Simulation summary

Calculations on VMg2CaO4 in Cmmm, orthorhombic with MS2 (remark: not the ground state; doubtful: it includes the strain energy of another functional's geometry) yield a mixing enthalpy with respect to Cmmm Mg3VO4 and Cmmm Ca3VO4 of 66.59 meV atom⁻¹.